formula & symmetry & theory & V/N [Å³/atom] \\
\hline
Dy3S2Cl5 & Pnma & r2SCAN+rVV10 & 23 \\